Calculations on indium substituting for tin neighboring antimony substituting for tin in rutile SnO2 (most favourable atomic arrangement for each defect charge) with DD-r²SCAN (remark: not checked against measurements) yield a (+/0) CTL above the VBM of 0.89 eV, a d(ET − EV)/dp, +1/0 level of -7 meV/GPa and a pressure coefficient of EC − ε(+1/0) of 60 meV/GPa.
Calculations on cobalt substituting for titanium in anatase TiO2 in I4_1/amd (N↑ − N↓ equivalent to 3 μB at q = +2 and 2 μB at q = +1, higher-lying local minimum at q = +1) with HSE06 hybrid DFT (remark: the same atoms are lower as another defect; the spin is unsure; the host itself traps this carrier about as well) yield a (2+/+) CTL above the VBM of 0.86 eV and a (2+/+) CTL below the CBM of 2.82 eV.
With DFT (PBEsol), we obtain for monolayer α-In2Se3-type AlInSe3 whose planes run Se, Al, Se, In, Se from the bottom (polar form with its fourfold metal at the bottom, uniform polarization reversal at fixed lattice) (remark: not checked against measurements) a polar-to-reversed switching barrier of 93.36 meV per 5-atom cell and a switching barrier, reversed → polar form of 77.12 meV per 5-atom cell.
With harmonic transition-state theory on r²SCAN+rVV10//rev-vdW-DF2, we obtain for SiH(CH3)3* dissociation to Si(CH3)3* + H* on F/Ru(0001) with 11.8 F atoms/nm² (cell cross-section 1.02 nm^2) (remark: the same calculation in rev-vdW-DF2 missed its lab check on clean surfaces' barriers; the barrier may be too high, as the path starts above the reactants' lowest state; any barrier to entering the layer is left out; may be too fast, as any rise to the separated fragments isn't counted) a log10 of the probability of reaction per impinging gas molecule at 300 °C, provided the layer does not block it of -3.7.
With r²SCAN+rVV10, we obtain for a C atom (bonded to 3 H and C; one of 2 alike) of intact adsorbed SiH3(NEt2) on uncovered (110) face of molybdenum (coverage = 0.89/nm2) (remark: at best metastable, as a reacted form is lower) a C-H bond distance of 1.09 angstrom, a carbon–carbon bond length of 1.52 angstrom and a height h above the top non-H atom of the adsorbate-free slab of 4.5 angstrom.
Calculations on an O atom (bonded to 4 In; 2.38 Å from the defect) at interstitial H (charge -1; as a hydroxyl; nearest metals In at 2.5 Å, In at 2.6 Å, In at 2.8 Å, In at 2.9 Å and In at 3.3 Å) in amorphous InZnO_x (In/Zn = 1/2) with HSE06 on r²SCAN geometries (remark: such values missed their lab check; a learned potential made the glass; metals trap two of the electrons, and in HSE06 such forms are almost never as stable as charge +1; includes a lasting rearrangement of the glass) yield an electric quadrupole coupling constant C_Q of the O-17 nucleus of 1.93 MHz.
With r2SCAN meta-GGA, we obtain for an O atom (bonded to 3 In and 1 Ga; 3.14 Å from the defect) at interstitial H (charge -1; as a hydroxyl; nearest metals In at 2.3 Å, In at 2.4 Å, In at 2.7 Å, In at 2.9 Å and In at 2.9 Å) in amorphous InGaO_x (In/Ga = 3/1) (remark: not checked against measurements; a learned potential made the glass; metals trap two of the electrons, and in HSE06 such forms are almost never as stable as charge +1; without the cell's charged background, about 0.2 eV higher per unit of positive charge; with the core hole its sign may differ) an O 1s binding energy shift in the initial-state approximation, relative to the O mean in the pristine film of -0.27 eV and an initial-state O 1s core-level binding energy shift relative to the same atom in the defect-free structure of -0.06 eV.
With DD-r²SCAN, we obtain for tin substituting for gallium neighboring a vacancy on the oxygen sublattice in β-Ga2O3 (CN(Ga site) = 4 O at 1.84 Å on average, CN(O site) = 3 Ga at 1.91 Å on average, total moment 1 μ_B in the +2 charge state and 0 μ_B in the +1 charge state, using the metastable structure of the +2 charge state) (remark: one charge is never the lowest (negative U); the pair isn't bound at some charges) a ΔQ in the one-dimensional configuration coordinate diagram (+2/+1) of 3.35 amu^½ Å and a largest atom displacement on changing charge state, +2/+1 of 0.24 angstrom.